Formula & Space group & System & Functional & Result \\
\hline
cubic K$_{3}$NaNb$_{4}$O$_{12}$ & No. 229 & under biaxial strain of -3.6% in the (111) plane, other dimensions fixed & GGA-PBEsol & calculated minimum direct energy gap 1.657 eV \\
orthorhombic Ta$_{5}$Ru & No. 65 & applied [010]–[100] shear of +1.5% & HSE & calculated band gap 0.00 eV \\